Task: estimate the r²SCAN-L result for PtAu4Cu3 (No. 47).
Answer: electronic density of states near the Fermi level (within about 0.2 eV) 0.318 states/eV per atom